AlFe2Mn in F-43m
functional: r²SCAN-L
remark: not the ground state
electronic density of states near the Fermi level (within about 0.2 eV): 0.672 states/eV per atom
mean Fermi velocity ⟨vF⟩: 3.119 10⁵ m/s
spin polarisation of the electronic states near the Fermi level: -28.03 %
max. atomic spin moment ms: 3.147 μ_B

Ti4Mg2CN in P-3m1, -2% uniaxial strain parallel to [0001]
functional: DFT-r2SCAN
lattice constant a: 3.082 Å
lattice parameter c: 14.40 Å
crystal density: 3.730 g/cm3
mean nearest-neighbour distance: 2.333 Å
smallest first-neighbour distance of nitrogen: 2.084 Å
maximum first-shell N–neighbour separation r_max: 2.084 Å

ordered CdSe0.2Te0.8 in I-4, shear strain of +4.5% between the [110] and [001] directions
functional: DFT-r2SCAN
harmonic mean of the directional hole effective masses: 0.229 m₀
strain energy Es: 4.402 meV atom⁻¹
shear stress σs: 0.919 GPa

Al3Rh2 in P-3m1
functional: AM05
E_form: -0.8 eV per atom

Hf2Nb2WC5 in R3m, +1.6% biaxial strain in the (0001) plane
functional: DFT-HSE06
electronic density of states near the Fermi level (within about 0.2 eV): 0.198 states/eV per atom
strain energy Es: 11.43 meV atom⁻¹
average of the two in-plane principal stresses (tension taken as positive): 9.895 GPa

SnGaFe6 in P-6m2
functional: SevenNet-l3i5 (machine-learned potential)
E_form: -0.1 eV per atom

Pt5Cu in Cmmm
functional: vdW-DF2
remark: doubtful: it includes the strain energy of another functional's geometry
E_form: 0.1 eV per atom

Tl2BaO4 in Cmcm, +1% uniaxial strain parallel to [001]
functional: PET-OMAD-S (machine-learned potential)
strain energy Es: 0.452 meV atom⁻¹
uniaxial stress (tension positive): 0.919 GPa